First-principles data

Compound & Symmetry & Case & Functional & Result \\
\hline
BiLaPd & F4̄3m, No. 216 & - & r²SCAN & ε_elec from r2SCAN 19.01 \\
AlCoO₃ & R3c, No. 161 & - & r²SCAN+U & cell volume per atom 8.5 Å^3/atom \\
Li5SbS & R3m & - & r²SCAN & net magnetic moment μ 0.00 Bohr magnetons per atom \\
F₃HgTl & Pm3̄m, No. 221 & - & GGA-PBE & density ρ 7.84 g/cm^3; decomposition energy (negative if stable) 27 meV per atom; cohesive energy of the solid 2.67 eV atom⁻¹ \\
NbO₄Tl & P2/c, No. 13 & start: r²SCAN & GW (G0W0 from r²SCAN) & calculated band gap E_g 3.54 eV \\
Cs2AgGdBr6 & Fm-3m & - & GGA-PBEsol & formation energy per atom -1.57 eV atom⁻¹ \\
CrReB & Ima2 & - & r²SCAN & maximum local magnetic moment 0.97 μ_B; saturation magnetization 0.00 T; modulus of the electron spin polarization P(E_F) 0.0 %; energy by which FM order is favored over the best competing order -7 meV per magnetic atom \\
Ba₂LaO₆Pu & P2₁/c, No. 14 & - & r²SCAN & exothermicity of the CO₂ uptake reaction 2.26 eV per molecule; first-step gravimetric CO₂ capacity 11.7 % \\
BiLaOSe₂ & P2₁/m, No. 11 & - & r²SCAN+rVV10 & density ρ 6.96 g/cm^3; decomposition energy (negative if stable) -6 meV per atom; cohesive energy of the solid 4.95 eV atom⁻¹ \\
Y2U2S3 & R-3m & - & r²SCAN & density ρ 8.85 g/cm^3; decomposition energy (negative if stable) 20 meV per atom; cohesive energy of the solid 5.78 eV atom⁻¹; total density of states (TDOS) at E_F 0.63 per eV per atom \\
Sr2NiO3Cl & P4/nmm & double counting: following, kelvin: 600 & PBEsol+DMFT at 600 K & relative spectral weight of the magnetic ions at the poorer edge of that gap 0.0 % \\
AgF₄Lu & P3, No. 143 & - & HSE & calculated direct gap E_g^dir 4.56 eV; density ρ 7.77 g/cm^3; decomposition energy (negative if stable) 17 meV per atom \\
Cu₂Mn₄SnTi & I4/mmm, No. 139 & - & r²SCAN+rVV10 & formation energy per atom -0.03 eV atom⁻¹ \\
Cl₆Cr₂CsTl & Cc, No. 9 & - & r²SCAN+U+rVV10 & formation energy per atom -1.54 eV atom⁻¹ \\
LaNi₅Si₃ & Cmcm, No. 63 & - & r²SCAN & formation energy per atom -0.70 eV atom⁻¹ \\
BrCu₆O₈V & Fm3̄m, No. 225 & - & r²SCAN & formation energy per atom -1.07 eV atom⁻¹ \\